DFT results

Si(001)-(2×1) slab with the remaining surface sites passivated by hydrogen, band of the antisymmetric deformation of GeH3 bonded to Si (one mode per cell) at the reacting site after the step Ge2H6(g) → GeH3* + GeH3* (at neighbouring atoms of two dimers in one row (bare Si and bare Ge)), computational cell 2.4 nm² in area
functional: r2SCAN+rVV10
remark: not checked against measurements; this method's intensities are noisy on Si and Ge, and weak ones by twofold or more; the product may have lower forms
infrared intensity (per cell, field normal to the surface): 0.7 km/mol

α-cristobalite SiO2(101) with 4.9 single silanols per nm², band of the O-H stretch of OH bonded to Si (the higher in wavenumber of 2 such; one mode per cell) at the reacting site after the step O-Hf(C5H5)(NMe2)2* → O-HfH(C5H5)(NMe2)* + MeN=CH2 (earlier: HfCp(NMe2)3 binds at O-H and loses NMe2 as HNMe2), 1.6 nm² cell
functional: rev-vdW-DF2
remark: not checked against measurements; the product may have lower forms
infrared intensity (per cell, field normal to the surface): 240 km/mol